Computed values

Crystal; Symmetry; Theory; net magnetic moment μ [μ_B/atom]; observed
inverse spinel NiFe2O4; Imma, No. 74; GGA-PBEsol; 0.3; NiFe2O4 (spinel, Fd-3m): saturation moment per atom 0.329 μB (low temperature)